Computed values

Crystal & Symmetry & Case & Theory & Remark & Result \\
\hline
4H-SiC & P63mc & Cl on C's site, 4H polytype, hexagonal (h) C site, charge +3, no free-carrier scattering, 1e20 defects/cm³ & PBEsol (partly with r²SCAN force constants) + T-matrix and Boltzmann transport & the same calculation in r2SCAN missed its lab check on dopants that give free carriers; the defect's scattering is probably a little low; from a small supercell, whose images affect the defect strongly & ⟨τ$_{ph}$-def⁻¹⟩ at 2 THz 0.23 ns⁻¹; ⟨τ$_{ph}$-def⁻¹⟩ at 3 THz 1.4 ns⁻¹; ⟨τ$_{ph}$-def⁻¹⟩ at 4 THz 5.9 ns⁻¹; ⟨τ$_{ph}$-def⁻¹⟩ at 6 THz 170 ns⁻¹; ⟨τ$_{ph}$-def⁻¹⟩ at 8 THz 140 ns⁻¹; ⟨τ$_{ph}$-def⁻¹⟩ at 12 THz 87 ns⁻¹ \\
MgO & - & bromine replacing oxygen, q = +1, n$_{def}$ = 1 × 10²⁰ cm⁻³, no scattering by free carriers & r²SCAN + T-matrix and Boltzmann transport & this method missed its lab check on dopants that give free carriers; the defect's scattering is probably a little low & ⟨τ$_{ph}$-def⁻¹⟩ at 2 THz 0.67 ns⁻¹; ⟨τ$_{ph}$-def⁻¹⟩ at 3 THz 3.9 ns⁻¹; ⟨τ$_{ph}$-def⁻¹⟩ at 4 THz 20 ns⁻¹; ⟨τ$_{ph}$-def⁻¹⟩ at 6 THz 120 ns⁻¹; ⟨τ$_{ph}$-def⁻¹⟩ at 8 THz 200 ns⁻¹; ⟨τ$_{ph}$-def⁻¹⟩ at 12 THz 240 ns⁻¹ \\
zinc-blende Ge$_{0.5}$Si$_{0.5}$ & F$\bar{4}$3m, no. 216 & vanadium replacing germanium, ordered approximant, q = -1 defect with 2 unpaired e⁻, 1E20 defects/cc, free-carrier scattering not included & r²SCAN + T-matrix and Boltzmann transport & this method missed its lab check on dopants that give free carriers; leaves out scattering by the defect's spin or reorientation; the real, disordered material conducts heat much less well & ⟨τ$_{ph}$-def⁻¹⟩ at 0.5 THz 0.031 ns⁻¹; ⟨τ$_{ph}$-def⁻¹⟩ at 1 THz 0.53 ns⁻¹; ⟨τ$_{ph}$-def⁻¹⟩ at 1.5 THz 3.2 ns⁻¹; ⟨τ$_{ph}$-def⁻¹⟩ at 2 THz 15 ns⁻¹; ⟨τ$_{ph}$-def⁻¹⟩ at 3 THz 94 ns⁻¹; ⟨τ$_{ph}$-def⁻¹⟩ at 4 THz 52 ns⁻¹ \\
β-Ga$_2$O$_3$ & C2/m, no. 12 & silicon replacing gallium, Ga tetrahedral site, q = +1, defect density 1e20 cm⁻³, without phonon–carrier scattering & r²SCAN + T-matrix and Boltzmann transport & this method missed its lab check on dopants that give free carriers; the defect's scattering is probably a little low; the longest shear waves are probably too slow & ⟨τ$_{ph}$-def⁻¹⟩ at 1 THz 0.18 ns⁻¹ \\
diamond (C) & - & nitrogen interstitial, uncharged, spin moment 1 μ$_B$ per defect, 1e20 defects per cm³ & r²SCAN + T-matrix and Boltzmann transport & this method missed its lab check; leaves out scattering by the defect's spin or reorientation & ⟨τ$_{ph}$-def⁻¹⟩ at 4 THz 0.23 ns⁻¹; ⟨τ$_{ph}$-def⁻¹⟩ at 6 THz 1.4 ns⁻¹; ⟨τ$_{ph}$-def⁻¹⟩ at 8 THz 6.1 ns⁻¹; ⟨τ$_{ph}$-def⁻¹⟩ at 12 THz 82 ns⁻¹; ⟨τ$_{ph}$-def⁻¹⟩ at 16 THz 140 ns⁻¹; ⟨τ$_{ph}$-def⁻¹⟩ at 24 THz 93 ns⁻¹ \\
InP & - & manganese replacing indium, defect density 1e20 cm-3, -1 charge state, 5 unpaired spins, electron-phonon scattering not included & r²SCAN + T-matrix and Boltzmann transport & this method missed its lab check on dopants that give free carriers; the defect's scattering is probably a little low; leaves out scattering by the defect's spin or reorientation; the change in the bonds probably reaches beyond the atoms calculated & ⟨τ$_{ph}$-def⁻¹⟩ at 0.5 THz 0.028 ns⁻¹; ⟨τ$_{ph}$-def⁻¹⟩ at 1 THz 0.56 ns⁻¹; ⟨τ$_{ph}$-def⁻¹⟩ at 1.5 THz 4.6 ns⁻¹; ⟨τ$_{ph}$-def⁻¹⟩ at 2 THz 25 ns⁻¹; ⟨τ$_{ph}$-def⁻¹⟩ at 3 THz 55 ns⁻¹ \\
diamond cubic Si & Fd-3m & Fe on Si's site, charge -1, 1 unpaired electron, no free-carrier scattering, 1e20 defects/cm³ & r²SCAN + T-matrix and Boltzmann transport & this method missed its lab check on dopants that give free carriers; leaves out scattering by the defect's spin or reorientation; rough, as its electronic state depends on the k-points & ⟨τ$_{ph}$-def⁻¹⟩ at 1 THz 45 ns⁻¹; ⟨τ$_{ph}$-def⁻¹⟩ at 1.5 THz 1100 ns⁻¹; ⟨τ$_{ph}$-def⁻¹⟩ at 2 THz 120 ns⁻¹; ⟨τ$_{ph}$-def⁻¹⟩ at 3 THz 74 ns⁻¹; ⟨τ$_{ph}$-def⁻¹⟩ at 4 THz 130 ns⁻¹; ⟨τ$_{ph}$-def⁻¹⟩ at 6 THz 110 ns⁻¹ \\
AlN & - & cadmium replacing aluminum, q = -1, n$_{def}$ = 1 × 10²⁰ cm⁻³, no scattering by free carriers & HSE06 (partly with r²SCAN force constants) + T-matrix and Boltzmann transport & the same calculation in r2SCAN missed its lab check on dopants that give free carriers; the defect's scattering is probably a little low; from a small supercell, whose images affect the defect strongly & ⟨τ$_{ph}$-def⁻¹⟩ at 2 THz 3.3 ns⁻¹; ⟨τ$_{ph}$-def⁻¹⟩ at 3 THz 140 ns⁻¹; ⟨τ$_{ph}$-def⁻¹⟩ at 4 THz 280 ns⁻¹; ⟨τ$_{ph}$-def⁻¹⟩ at 6 THz 63 ns⁻¹; ⟨τ$_{ph}$-def⁻¹⟩ at 8 THz 84 ns⁻¹; ⟨τ$_{ph}$-def⁻¹⟩ at 12 THz 99 ns⁻¹ \\